Relaxed structures from a DFT study of these cases:
- an N dangling bond (backed by three Ga) with added F near the interface of Al2SiO5 on GaN(0001)
- an N dangling bond (backed by three Ga) near the interface of Al2SiO5 on GaN(0001)

They can include metastable forms and reference structures, such as a clean host or a free molecule. Learned potentials proposed many of the starting structures, and made any amorphous part.

A periodic cell (Al30FGa75H3N75O76Si15, charge +1, net moment 1 μB), relaxed in r2SCAN:
275
Lattice="11.4785 0 0 -0.4415 11.47 0 0.5053 -0.5656 23.5528" pbc="T T T"
N 10.333 7.839 0.027
N 7.289 8.575 -0.001
N 1.055 10.137 0.031
N 3.616 0.912 0.064
N 0.497 1.668 0.054
N 2.735 3.951 0.09
N 8.07 5.55 0.138
N 9.431 10.865 0.062
N 4.988 6.282 0.373
Ga 8.511 0.722 0.489
Ga 5.415 1.45 0.522
Ga 7.572 3.673 0.534
Ga 10.71 2.998 0.644
Ga 9.943 6.011 0.609
Ga 3.611 7.591 0.579
Ga 5.932 9.84 0.574
Ga 2.852 10.573 0.633
Ga 2.269 2.183 0.704
Ga 4.508 4.442 0.664
Ga 1.471 5.29 0.651
Ga 6.763 6.887 0.722
Ga 0.623 8.339 0.662
Ga 8.983 9.079 0.699
Ga -0.286 11.38 0.708
N 8.504 0.688 2.47
N 5.428 1.431 2.498
N 7.621 3.741 2.506
N 5.89 9.873 2.533
N 2.315 2.188 2.627
N 10.713 2.979 2.587
N 4.526 4.481 2.616
N 1.456 5.293 2.595
N 9.845 6.037 2.556
N 6.755 6.82 2.646
N 3.636 7.574 2.563
N 0.585 8.332 2.589
N 8.975 9.097 2.618
N 2.789 10.613 2.578
N -0.313 11.373 2.626
Ga 6.752 0.183 3.183
Ga 3.67 0.925 3.218
Ga 8.936 2.466 3.177
Ga 5.864 3.213 3.19
Ga 2.76 3.986 3.236
Ga 11.166 4.763 3.219
Ga 8.076 5.513 3.207
Ga 4.961 6.285 3.208
Ga 10.296 7.817 3.236
Ga 7.197 8.609 3.245
Ga 4.119 9.349 3.207
Ga 9.383 10.896 3.221
Ga 0.549 1.695 3.256
Ga 1.899 7.062 3.255
Ga 1.029 10.113 3.251
N 6.742 0.178 5.138
N 8.941 2.461 5.129
N 5.856 3.225 5.139
N 3.649 0.93 5.169
N 0.553 1.692 5.197
N 2.755 3.986 5.179
N 11.159 4.76 5.16
N 8.067 5.52 5.152
N 4.962 6.292 5.154
N 1.885 7.063 5.191
N 10.285 7.827 5.177
N 7.181 8.598 5.181
N 4.096 9.353 5.16
N 1.007 10.119 5.192
N 9.384 10.887 5.166
Ga 11.59 -0.092 5.838
Ga 8.503 0.687 5.8
Ga 5.412 1.449 5.792
Ga 2.324 2.203 5.827
Ga 10.703 2.976 5.793
Ga 7.618 3.731 5.782
Ga 4.527 4.506 5.787
Ga 1.444 5.273 5.811
Ga 9.836 6.037 5.789
Ga 6.728 6.8 5.785
Ga 3.659 7.571 5.816
Ga 0.57 8.342 5.84
Ga 8.948 9.101 5.813
Ga 5.851 9.869 5.814
Ga 2.773 10.618 5.836
N 8.505 0.686 7.746
N 5.393 1.457 7.735
N 10.704 2.976 7.739
N 7.611 3.732 7.728
N 4.512 4.511 7.733
N 9.839 6.039 7.727
N 6.714 6.8 7.731
N 11.575 -0.098 7.798
N 2.312 2.201 7.788
N 1.441 5.279 7.752
N 3.651 7.568 7.756
N 0.573 8.358 7.787
N 8.941 9.092 7.76
N 5.836 9.868 7.761
N 2.756 10.614 7.796
Ga 8.058 5.534 8.318
Ga 6.727 0.195 8.362
Ga 3.649 0.923 8.417
Ga 0.529 1.694 8.4
Ga 8.944 2.471 8.38
Ga 5.83 3.245 8.367
Ga 2.757 4.004 8.394
Ga 11.157 4.758 8.364
Ga 4.95 6.283 8.406
Ga 1.894 7.062 8.403
Ga 10.282 7.823 8.378
Ga 7.165 8.582 8.382
Ga 4.078 9.33 8.446
Ga 9.357 10.868 8.432
Ga 0.996 10.136 8.483
N 8.07 5.547 10.242
N 6.714 0.224 10.286
N 8.947 2.489 10.339
N 5.813 3.261 10.309
N 11.164 4.753 10.31
N 1.892 7.062 10.335
N 10.307 7.811 10.314
N 7.147 8.573 10.325
N 3.639 0.92 10.382
N 0.502 1.688 10.362
N 2.736 4.005 10.358
N 4.934 6.265 10.36
N 4.07 9.306 10.399
N 9.307 10.857 10.403
N 0.977 10.167 10.498
Ga 5.403 1.466 10.944
Ga 2.285 2.205 10.886
Ga 7.594 3.79 10.853
Ga 9.828 6.037 10.857
Ga 6.713 6.779 10.893
Ga 5.845 9.887 10.926
Ga 8.444 0.714 10.972
Ga 10.697 3.003 10.974
Ga 4.499 4.509 11.027
Ga 1.43 5.301 10.953
Ga 0.578 8.323 10.966
Ga 8.916 9.022 11.021
Ga 11.48 -0.069 11.051
Ga 3.638 7.528 11.119
Ga 2.81 10.603 11.116
H 9.066 8.703 12.506
O 5.959 10.35 12.644
O 7.553 3.824 12.7
O 9.774 5.664 12.701
O 6.809 6.4 12.678
O 8.339 1.076 12.842
O 5.446 1.814 12.807
O 2.224 2.076 12.751
O 1.159 5.473 12.842
O 0.924 8.193 12.795
O 11.061 0.358 12.899
O 11.093 3.149 12.88
O 4.149 4.167 12.882
O 3.539 7.1 12.898
O 3.268 10.529 12.894
Al 7.106 2.258 13.416
Al 0.595 1.76 13.499
Al 11.132 4.827 13.469
Al 8.166 5.435 13.49
Al 3.858 2.254 13.588
Al 2.099 6.698 13.771
Al 9.485 0.159 13.897
O 8.095 10.08 14.035
Si 6.41 10.068 14.128
Si 0.51 8.849 14.223
Al 6.334 7.045 14.285
Si 4.239 4.788 14.405
O 1.294 10.244 14.448
Si 2.828 10.846 14.39
O 10.457 8.94 14.542
O 8.114 7.046 14.599
O 3.441 0.948 14.704
O 5.896 8.638 14.651
O 5.509 5.62 14.845
O 8.662 4.484 14.88
Al 8.796 8.641 14.885
O 2.882 5.503 15.031
O 7.119 2.332 15.097
O 4.074 3.278 15.105
O 1.102 7.556 15.113
O 6.448 -0.31 15.218
O 0.726 1.651 15.171
O 11.155 5.213 15.245
O 9.69 0.684 15.499
O 3.497 10.286 15.837
Si 9.716 4.722 15.994
Al 11.527 6.726 16.452
O 8.512 9.181 16.472
Al 0.95 0.731 16.55
Al 3.498 2.343 16.636
Si 6.629 2.406 16.573
Al 5.52 -0.337 16.659
O 5.241 1.513 16.837
O 10.041 3.311 16.78
O 1.715 3.464 16.804
Al 2.702 4.996 16.854
O 9.678 6.078 16.931
O 0.667 10.492 16.882
Al 9.427 1.341 17.025
O 6.52 3.873 17.182
O 2.586 0.923 17.274
O 1.439 6.147 17.399
Al 2.561 10.6 17.373
O 3.869 6.563 17.458
O 6.753 6.804 17.52
O 11.086 8.08 17.488
O 7.724 1.641 17.593
Al 11.672 3.203 17.578
O 3.875 3.824 17.706
O 11.261 1.37 17.866
Si 8.104 9.702 17.892
O 6.507 10.204 17.899
Si 0.33 9.367 18.02
O 9.356 -0.302 18.233
Al 8.442 6.75 18.168
Si 5.316 6.87 18.197
O 1.979 9.008 18.186
O 4.121 10.766 18.204
Al 2.446 7.284 18.374
Al 5.42 3.99 18.498
O 8.371 8.42 18.872
O 11.32 4.193 18.957
O 4.894 8.171 19.071
Al 5.279 9.865 19.124
O 11.212 10.18 19.249
Al 10.72 0.148 19.268
O 8.812 5.345 19.281
O 5.385 5.594 19.289
O 9.216 2.613 19.423
Al 7.554 1.943 19.456
Si 9.836 4.158 19.606
O 6.08 2.883 19.675
O 2.246 6.925 20.005
O 7.494 0.396 20.298
O 10.697 0.942 20.898
O 5.516 10.006 20.916
Al 5.569 6.003 20.998
O 10.31 3.839 21.203
O 9.547 7.346 21.205
O 1.762 -0.351 21.295
O 1.474 2.575 21.316
O 2.47 4.698 21.318
O 6.412 7.489 21.259
O 3.05 9.168 21.324
O 7.702 2.578 21.363
O 0.397 8.616 21.42
O 8.145 9.786 21.372
O 4.572 2.21 21.475
Al 9.456 2.241 21.493
O 0.483 6.043 21.478
Si 2.442 6.332 21.488
Si 6.904 10.783 21.47
Si 6.077 2.924 21.583
Al 0.578 4.214 21.607
O 4.098 6.754 21.586
Al 8.029 8.066 21.624
Al 4.663 8.515 21.635
Al 0.843 1.008 21.744
O 5.769 4.506 21.728
Al 3.142 3.136 21.792
Si 10.995 7.322 21.827
Si 1.612 9.632 21.806
F 8.385 5.212 22.254
H 4.088 0.395 22.596
H 9.924 10.227 22.595
N 7.231 -0.37 23.249
N 9.49 1.938 23.398
N 2.358 6.523 23.388
N 6.301 2.657 23.467
N 11.741 4.171 23.521
N 4.693 8.768 23.525

A periodic cell (Al30FGa75H3N75O76Si15), relaxed in r2SCAN:
275
Lattice="11.4785 0 0 -0.4415 11.47 0 0.5053 -0.5656 23.5528" pbc="T T T"
N 10.334 7.827 0.047
N 7.277 8.553 0.021
N 1.045 10.122 0.032
N 3.608 0.893 0.099
N 0.496 1.662 0.051
N 2.753 3.941 0.085
N 9.423 10.853 0.067
N 5.007 6.288 0.215
N 8.127 5.5 0.321
Ga 8.502 0.709 0.486
Ga 5.402 1.451 0.521
Ga 7.57 3.697 0.496
Ga 10.701 2.987 0.62
Ga 4.51 4.496 0.632
Ga 1.482 5.27 0.626
Ga 9.937 5.982 0.583
Ga 6.783 6.8 0.605
Ga 3.651 7.564 0.553
Ga 5.916 9.817 0.562
Ga 2.845 10.557 0.623
Ga 2.272 2.19 0.679
Ga 0.624 8.324 0.658
Ga 8.976 9.059 0.686
Ga -0.29 11.374 0.69
N 8.502 0.673 2.474
N 5.424 1.425 2.505
N 7.61 3.708 2.524
N 5.882 9.867 2.532
N 2.31 2.185 2.623
N 10.707 2.966 2.579
N 4.527 4.483 2.608
N 1.46 5.283 2.588
N 9.866 6.031 2.579
N 6.745 6.796 2.618
N 3.636 7.569 2.562
N 0.586 8.328 2.594
N 8.973 9.086 2.616
N 2.782 10.604 2.583
N -0.317 11.366 2.62
Ga 6.748 0.174 3.173
Ga 3.661 0.918 3.201
Ga 0.548 1.688 3.238
Ga 8.938 2.448 3.167
Ga 5.853 3.207 3.176
Ga 2.761 3.978 3.215
Ga 11.177 4.745 3.204
Ga 8.082 5.494 3.159
Ga 4.955 6.283 3.179
Ga 1.901 7.053 3.237
Ga 10.299 7.814 3.225
Ga 7.191 8.595 3.203
Ga 4.112 9.341 3.194
Ga 1.026 10.108 3.241
Ga 9.382 10.885 3.208
N 6.741 0.172 5.138
N 8.941 2.455 5.129
N 5.852 3.222 5.138
N 8.066 5.516 5.134
N 4.965 6.287 5.144
N 3.647 0.925 5.165
N 0.552 1.687 5.192
N 2.757 3.982 5.172
N 11.161 4.751 5.156
N 1.886 7.057 5.186
N 10.285 7.823 5.176
N 7.178 8.585 5.158
N 4.094 9.348 5.158
N 1.005 10.116 5.191
N 9.383 10.881 5.162
Ga 11.588 -0.096 5.828
Ga 8.502 0.68 5.792
Ga 5.409 1.442 5.782
Ga 2.324 2.199 5.815
Ga 10.704 2.969 5.784
Ga 7.617 3.729 5.766
Ga 4.527 4.504 5.776
Ga 1.447 5.268 5.799
Ga 9.835 6.029 5.77
Ga 6.729 6.791 5.77
Ga 3.659 7.565 5.803
Ga 0.573 8.337 5.828
Ga 8.945 9.094 5.795
Ga 5.851 9.86 5.796
Ga 2.772 10.614 5.825
N 8.507 0.684 7.744
N 5.394 1.457 7.732
N 10.705 2.974 7.737
N 7.611 3.73 7.722
N 4.514 4.509 7.73
N 1.444 5.275 7.746
N 9.839 6.035 7.716
N 6.716 6.798 7.724
N 3.654 7.562 7.749
N 11.574 -0.1 7.795
N 2.314 2.199 7.786
N 0.575 8.355 7.781
N 8.938 9.091 7.75
N 5.84 9.865 7.751
N 2.758 10.611 7.792
Ga 8.06 5.531 8.311
Ga 6.728 0.194 8.354
Ga 3.651 0.92 8.415
Ga 0.53 1.692 8.394
Ga 8.944 2.47 8.376
Ga 5.832 3.244 8.364
Ga 2.76 4.002 8.391
Ga 11.159 4.757 8.356
Ga 4.953 6.28 8.403
Ga 1.896 7.058 8.395
Ga 10.281 7.82 8.363
Ga 7.165 8.579 8.375
Ga 4.083 9.326 8.433
Ga 9.357 10.866 8.428
Ga 0.996 10.134 8.473
N 8.073 5.548 10.238
N 6.717 0.227 10.279
N 8.949 2.491 10.339
N 5.817 3.264 10.311
N 11.168 4.755 10.306
N 1.895 7.061 10.329
N 10.306 7.812 10.299
N 7.148 8.574 10.322
N 3.644 0.917 10.386
N 0.504 1.69 10.359
N 2.742 4.007 10.359
N 4.938 6.263 10.362
N 4.079 9.302 10.385
N 9.308 10.859 10.405
N 0.977 10.169 10.489
Ga 5.41 1.467 10.949
Ga 2.289 2.206 10.883
Ga 7.598 3.793 10.86
Ga 9.832 6.039 10.853
Ga 6.717 6.779 10.894
Ga 5.847 9.89 10.925
Ga 8.443 0.718 10.977
Ga 10.7 3.007 10.974
Ga 4.502 4.509 11.04
Ga 1.434 5.303 10.957
Ga 0.576 8.323 10.954
Ga 8.919 9.021 11.017
Ga 11.484 -0.066 11.051
Ga 3.639 7.529 11.117
Ga 2.813 10.592 11.107
H 9.068 8.69 12.499
O 5.975 10.387 12.635
O 2.225 2.098 12.745
O 7.565 3.836 12.708
O 9.787 5.681 12.699
O 6.825 6.406 12.68
O 8.342 1.093 12.85
O 5.457 1.829 12.809
O 0.899 8.185 12.777
O 11.068 0.371 12.902
O 11.094 3.159 12.878
O 4.152 4.167 12.905
O 1.174 5.465 12.85
O 3.541 7.097 12.894
O 3.273 10.422 12.875
Al 7.11 2.275 13.436
Al 0.603 1.776 13.502
Al 11.136 4.834 13.481
Al 8.185 5.444 13.503
Al 3.86 2.255 13.597
Al 2.119 6.68 13.789
Al 9.491 0.179 13.903
O 8.113 10.091 14.02
Si 6.427 10.083 14.118
Si 0.509 8.84 14.208
Al 6.337 7.046 14.287
Si 4.249 4.778 14.435
O 1.291 10.235 14.43
Si 2.837 10.805 14.36
O 10.459 8.921 14.548
O 3.463 0.9 14.628
O 8.112 7.049 14.613
O 5.903 8.649 14.615
O 5.531 5.608 14.847
O 8.732 4.488 14.873
Al 8.797 8.647 14.896
O 7.101 2.393 15.116
O 4.062 3.267 15.131
O 2.912 5.519 15.069
O 1.127 7.561 15.099
O 6.473 -0.3 15.218
O 0.755 1.692 15.172
O 11.199 5.231 15.253
O 9.695 0.734 15.494
O 3.507 10.279 15.82
Si 9.763 4.747 16.01
Al 0.081 6.757 16.459
O 8.476 9.235 16.454
Al 5.521 -0.302 16.645
Al 0.984 0.782 16.558
Si 6.644 2.447 16.609
Al 3.529 2.41 16.726
O 5.256 1.542 16.84
O 10.086 3.357 16.823
O 1.75 3.502 16.879
Al 2.744 5.046 16.93
O 9.705 6.123 16.914
O 0.699 10.538 16.878
Al 9.45 1.341 17.048
O 6.54 3.901 17.25
O 2.625 0.957 17.258
O 1.47 6.205 17.425
O 11.1 8.135 17.444
Al 2.577 10.621 17.355
O 7.747 1.661 17.603
Al 11.701 3.232 17.648
O 3.91 6.528 17.566
O 6.756 6.844 17.605
O 3.919 3.864 17.769
O 11.288 1.395 17.876
Si 8.122 9.727 17.902
O 6.531 10.234 17.95
Si 0.351 9.401 18.009
O 9.391 -0.276 18.219
Al 8.465 6.767 18.189
O 1.997 9.037 18.181
O 4.133 10.795 18.177
Si 5.347 6.865 18.352
Al 2.496 7.328 18.429
Al 5.457 4.043 18.594
O 8.444 8.448 18.857
O 11.362 4.174 19.059
O 4.827 8.215 19.099
Al 5.266 9.897 19.134
O 8.876 5.36 19.237
O 11.227 10.201 19.238
Al 10.739 0.17 19.294
O 5.48 5.616 19.442
Al 7.562 1.958 19.48
O 9.218 2.635 19.452
O 6.011 2.771 19.658
Si 9.849 4.177 19.661
O 2.215 6.958 20.045
O 7.687 0.442 20.388
O 10.729 0.981 20.901
O 5.503 10.114 20.901
O 1.737 -0.374 21.295
O 1.565 2.58 21.305
O 10.265 3.862 21.265
O 2.425 4.708 21.326
Al 5.699 5.888 21.305
O 9.496 7.287 21.262
O 6.282 7.627 21.273
O 3.04 9.162 21.326
O 7.632 2.67 21.352
O 0.356 8.609 21.43
O 8.127 9.729 21.395
O 4.561 1.889 21.512
Al 9.41 2.241 21.491
O 0.441 6.027 21.485
Si 2.469 6.329 21.508
Si 6.93 10.777 21.485
Si 5.964 2.796 21.569
Al 0.608 4.194 21.591
O 5.075 4.211 21.578
F 7.346 5.44 21.644
O 4.104 6.729 21.59
Al 7.958 8.001 21.648
Al 4.672 8.504 21.598
Al 0.898 1.039 21.731
Al 3.34 3.219 21.744
Si 10.966 7.298 21.839
Si 1.594 9.612 21.803
H 4.109 0.425 22.628
H 9.913 10.212 22.6
N 7.23 -0.378 23.265
N 9.467 1.917 23.39
N 2.363 6.514 23.404
N 6.282 2.667 23.463
N 11.753 4.151 23.522
N 4.678 8.767 23.519

A periodic cell (Al30FGa75H3N75O76Si15, charge +1, net moment 1 μB), relaxed in r2SCAN:
275
Lattice="11.4785 0 0 -0.4415 11.47 0 0.5053 -0.5656 23.5528" pbc="T T T"
N 2.755 3.944 0.045
N 1.037 10.123 0.019
N 3.602 0.889 0.085
N 0.485 1.667 0.061
N 8.037 5.553 0.143
N 10.313 7.836 0.051
N 7.264 8.565 0.051
N 9.411 10.854 0.08
N 5.797 3.203 0.324
Ga 8.493 0.698 0.538
Ga 3.656 7.553 0.511
Ga 5.385 1.372 0.593
Ga 10.67 2.975 0.623
Ga 7.615 3.681 0.586
Ga 4.484 4.568 0.629
Ga 1.455 5.26 0.616
Ga 9.925 6.003 0.59
Ga 5.888 9.809 0.579
Ga 2.837 10.54 0.608
Ga 2.27 2.192 0.68
Ga 6.68 6.864 0.721
Ga 0.614 8.326 0.657
Ga 8.964 9.067 0.719
Ga -0.296 11.373 0.699
N 8.493 0.674 2.507
N 9.833 6.027 2.548
N 3.639 7.555 2.515
N 5.869 9.859 2.541
N 5.414 1.408 2.555
N 2.311 2.186 2.615
N 10.695 2.963 2.577
N 7.64 3.741 2.558
N 4.517 4.509 2.594
N 1.447 5.275 2.571
N 6.732 6.805 2.643
N 0.578 8.32 2.587
N 8.965 9.087 2.637
N 2.776 10.596 2.568
N -0.321 11.364 2.623
Ga 6.744 0.158 3.206
Ga 3.644 0.907 3.22
Ga 0.544 1.691 3.236
Ga 8.936 2.454 3.204
Ga 5.853 3.222 3.172
Ga 2.757 3.982 3.217
Ga 11.156 4.75 3.199
Ga 8.068 5.52 3.217
Ga 4.95 6.292 3.217
Ga 1.903 7.046 3.22
Ga 10.291 7.803 3.228
Ga 7.182 8.592 3.237
Ga 4.099 9.326 3.192
Ga 1.02 10.1 3.24
Ga 9.381 10.882 3.229
N 5.847 3.224 5.135
N 6.739 0.165 5.157
N 3.639 0.919 5.173
N 0.55 1.688 5.187
N 8.94 2.453 5.153
N 2.754 3.98 5.17
N 11.156 4.751 5.151
N 8.062 5.521 5.165
N 4.958 6.285 5.162
N 1.885 7.05 5.17
N 10.28 7.815 5.174
N 7.175 8.586 5.179
N 4.089 9.337 5.154
N 1.001 10.108 5.186
N 9.382 10.877 5.174
Ga 11.589 -0.096 5.824
Ga 8.502 0.677 5.804
Ga 5.407 1.445 5.781
Ga 2.319 2.199 5.815
Ga 10.706 2.97 5.791
Ga 7.611 3.729 5.778
Ga 4.521 4.5 5.786
Ga 1.442 5.264 5.799
Ga 9.836 6.026 5.786
Ga 6.722 6.796 5.792
Ga 3.649 7.558 5.811
Ga 0.568 8.326 5.82
Ga 8.943 9.088 5.805
Ga 5.845 9.853 5.808
Ga 2.768 10.604 5.822
N 5.396 1.453 7.731
N 10.711 2.972 7.744
N 7.611 3.73 7.731
N 4.508 4.505 7.74
N 9.84 6.028 7.728
N 6.711 6.797 7.743
N 11.576 -0.098 7.787
N 8.506 0.682 7.751
N 2.313 2.197 7.783
N 1.442 5.268 7.751
N 3.648 7.551 7.754
N 0.57 8.341 7.774
N 8.937 9.084 7.758
N 5.84 9.857 7.757
N 2.757 10.601 7.786
Ga 6.727 0.184 8.349
Ga 8.06 5.532 8.318
Ga 3.65 0.914 8.392
Ga 0.535 1.689 8.395
Ga 8.948 2.469 8.37
Ga 5.831 3.241 8.359
Ga 2.756 3.994 8.398
Ga 11.16 4.754 8.367
Ga 4.95 6.275 8.415
Ga 1.892 7.052 8.399
Ga 10.278 7.813 8.367
Ga 7.166 8.577 8.392
Ga 4.085 9.314 8.422
Ga 0.988 10.122 8.446
Ga 9.36 10.861 8.415
N 8.075 5.554 10.248
N 6.722 0.212 10.278
N 8.958 2.491 10.335
N 5.822 3.261 10.307
N 11.17 4.752 10.324
N 1.891 7.055 10.339
N 10.297 7.803 10.304
N 7.152 8.572 10.345
N 3.648 0.904 10.363
N 0.517 1.686 10.368
N 2.738 3.988 10.377
N 4.938 6.257 10.381
N 4.085 9.288 10.367
N 9.316 10.859 10.385
N 0.963 10.152 10.453
Ga 7.606 3.798 10.839
Ga 8.455 0.712 10.94
Ga 5.412 1.458 10.911
Ga 2.303 2.182 10.896
Ga 9.832 6.035 10.868
Ga 6.718 6.776 10.914
Ga 0.564 8.317 10.944
Ga 5.843 9.884 10.935
Ga 11.489 -0.076 11.026
Ga 10.709 2.998 10.974
Ga 4.502 4.497 11.036
Ga 1.437 5.296 10.968
Ga 8.927 9.027 11.018
Ga 2.795 10.573 11.019
Ga 3.637 7.528 11.119
H 9.123 8.795 12.514
O 7.594 3.84 12.69
O 9.794 5.681 12.727
O 6.84 6.409 12.71
O 5.888 10.366 12.661
O 8.35 1.063 12.821
O 5.471 1.824 12.77
O 2.28 1.954 12.775
O 0.812 8.175 12.782
O 3.129 10.316 12.798
O 11.072 0.354 12.88
O 11.132 3.146 12.89
O 4.135 4.142 12.903
O 1.184 5.462 12.872
O 3.525 7.112 12.906
Al 7.129 2.266 13.351
Al 0.612 1.741 13.498
Al 11.147 4.825 13.491
Al 8.192 5.44 13.524
Al 3.897 2.194 13.599
Al 2.1 6.71 13.791
Al 9.496 0.133 13.853
Si 6.374 10.067 14.135
O 8.061 10.087 14.053
Si 0.408 8.836 14.202
Al 6.313 7.016 14.314
Si 2.712 10.699 14.264
Si 4.206 4.756 14.424
O 1.123 10.296 14.361
O 3.77 0.716 14.633
O 5.886 8.623 14.639
O 10.38 8.87 14.63
O 8.079 7.035 14.695
O 8.734 4.469 14.895
O 5.502 5.561 14.857
O 7.074 2.388 15.024
Al 8.706 8.659 15.001
O 3.956 3.235 15.113
O 2.907 5.54 15.098
O 1.107 7.593 15.098
O 6.404 -0.314 15.232
O 0.929 1.723 15.157
O 11.195 5.228 15.277
O 9.857 0.711 15.416
O 3.301 10.103 15.708
Si 9.762 4.724 16.035
Al 5.008 0.012 16.138
Al 11.552 6.755 16.442
Al 1.043 0.783 16.538
Si 6.68 2.474 16.518
O 8.361 9.35 16.523
O 5.231 1.702 16.797
Al 3.486 2.529 16.791
O 10.12 3.307 16.814
O 0.702 10.542 16.895
Al 9.555 1.31 16.954
O 1.82 3.527 17.012
Al 2.799 5.129 16.95
O 9.707 6.066 16.988
O 2.726 0.926 17.166
O 6.707 3.912 17.212
Al 2.561 10.515 17.322
O 7.805 1.59 17.413
O 1.466 6.213 17.419
O 11.099 8.135 17.418
Al 0.242 3.248 17.695
O 4.035 3.974 17.74
O 3.913 6.616 17.68
O 6.759 6.919 17.712
O 11.392 1.417 17.877
O 4.221 10.768 17.9
Si 0.331 9.393 18.015
Si 8.215 9.75 18.04
O 9.494 -0.179 18.231
O 1.981 9.033 18.211
Al 8.484 6.755 18.257
Al 5.604 4.124 18.518
Si 5.361 6.919 18.487
Al 2.43 7.326 18.468
O 6.793 10.371 18.477
O 8.646 8.421 18.869
O 11.253 4.136 19.098
Al 5.256 9.982 19.073
Al 7.611 1.618 19.186
Al 10.844 0.206 19.306
O 8.781 5.334 19.338
O 4.867 8.28 19.264
O 11.227 10.179 19.253
O 6.149 2.659 19.495
O 5.538 5.612 19.494
O 9.01 2.627 19.554
Si 9.75 4.131 19.73
O 2.057 6.985 20.056
O 7.834 0.645 20.669
O 10.7 0.986 20.894
O 5.488 10.217 20.897
Si 5.845 2.766 21.158
O 1.677 -0.358 21.29
O 1.525 2.571 21.293
O 10.188 3.758 21.296
O 2.37 4.708 21.3
O 9.475 7.329 21.263
O 6.337 7.459 21.32
O 3.022 9.24 21.272
O 4.511 1.864 21.388
O 5.039 4.16 21.41
O 0.349 8.603 21.439
O 8.073 9.737 21.376
Al 9.186 2.123 21.477
Al 5.497 5.884 21.539
O 0.367 6 21.503
Si 2.363 6.331 21.497
O 3.989 6.789 21.497
Al 4.642 8.529 21.491
Si 6.91 10.802 21.547
Al 0.526 4.163 21.596
O 7.354 2.797 21.736
Al 3.261 3.205 21.72
Al 7.954 8.029 21.699
Al 0.837 1.046 21.755
Si 10.938 7.311 21.848
Si 1.573 9.631 21.791
F 8.243 5.221 22.267
H 4.114 0.392 22.615
H 9.901 10.219 22.612
N 7.217 -0.392 23.309
N 9.425 1.89 23.394
N 2.336 6.502 23.385
N 11.714 4.142 23.522
N 5.534 5.726 23.521
N 4.671 8.76 23.456
